First-principles data

Task: estimate the r2SCAN+rVV10 result for XeO2F2 (space group Cmcm).
Answer: heat of formation 0.07 eV per atom

Q: What does DFT (r2SCAN) give for orthorhombic Ta<sub>2</sub>O<sub>5</sub> (tantalum pentoxide) (space group Pmmn, orthorhombic)?
A: The heat of formation is -3.08 eV per atom.
Measurements on Ta2O5 (phase not stated) find a formation enthalpy of -2060 kJ/mol.